formula	space group	system	theory	remark	result
CeAgAs2	P4/nmm	neutral Ag-on-Ce antisite, periodic cell with 32 atoms	PBEsol	-	average outward displacement of the defect's nearest neighbors 0.008 Å; max. displacement of host atoms 0.063 Å
SrPdSb	P-6m2	(11-20) face, film thickness 11.3 Å	r²SCAN+D3(BJ)-ATM+SOC	doubtful: it includes the strain energy of another functional's geometry	surface formation energy 1.07 J/m²
PtCu3	Pm-3m	-	optB88-vdW	-	density of states within about 0.4 eV of the Fermi energy 0.488 states/eV per atom
Zr3TiTe8	R-3m	ultrathin sheet, 2-layer	HSE12s	-	work function Φ 5.00 eV
NbSb13Te21	R3	-	PBEsol+DMFT	-	long-time d-shell moment in the paramagnet (maximum over sites) 1.868 Bohr magnetons; largest instantaneous d-shell magnetic moment 2.386 Bohr magnetons
In8PAs6Sb	Fmm2	neutral Li interstitial, 32-atom cell, from the pure elements	vdW-DF2	doubtful: it includes the strain energy of another functional's geometry	E_f -0.07 eV
Na2LaSbTe4	P2/m	-	PBEsol	-	heat of formation -0.88 eV/atom
Rb2H2Te	C2/c	(010) face, film thickness 8.9 Å	r²SCAN+D3(BJ)-ATM+SOC	doubtful: it includes the strain energy of another functional's geometry	surface formation energy 0.26 J/m²